With HSE06, we obtain for the Fe_i defect in c-silicon (charge +1, spin 3/2, about C3v symmetry, nucleus: Si with 4 Si at 2.33 to 2.35 Å, 4.8 Å from the atom with the most spin) an atomic spin population (Voronoi partitioning) of 0.018 electrons, a Ns↑ − Ns↓ in the atom's PAW sphere of 0.002 electrons and a l = 1 component of the spin population in the atom's PAW sphere of 0.010 electrons.
Calculations on the Ti_i defect in m-hafnia (charge +3, spin 1/2, about C1 symmetry, nucleus: Ti with 6 O at 1.89 to 2.67 Å and 2 Hf at 2.57 to 2.69 Å, part of the defect and with the most spin) with DD-PBE0 on HSE06 geometries yield an atomic spin population (Voronoi partitioning) of 0.738 electrons.
Calculations on a nearest-neighbor As_Si–V_Si pair in 4H-silicon carbide (space group P63mc) (4H polytype, charge -2, spin 1/2, on the quasi-cubic site of Si and the quasi-cubic site of Si, about C1 symmetry, nucleus: Si with 4 C at 1.83 to 1.90 Å, 1.83 Å from the atom with the most spin) with r2SCAN on HSE06 geometries yield an atomic spin population (Voronoi partitioning) of 0.003 electrons.
Calculations on F on O's site next to interstitial F in α-quartz SiO2 (space group P3221) (charge -1, spin 1/2, about C1 symmetry, nucleus: Si with 3 O at 1.63 to 1.65 Å, with the most spin) with r2SCAN on HSE06 geometries (remark: this charge is never the stable one) yield an atomic spin population (Voronoi partitioning) of 0.567 electrons.
With r2SCAN on HSE06 geometries, we obtain for a nearest-neighbor C_N–P_Si pair in β-silicon nitride (space group P63/m) (charge -1, spin 1/2, on the N site with 3 Si at a mean 1.74 Å, about Cs symmetry, nucleus: Si with 4 N at 1.74 to 1.77 Å, 3.02 Å from the atom with the most spin) (remark: this charge is never the stable one) an atomic spin population (Voronoi partitioning) of 0.009 electrons.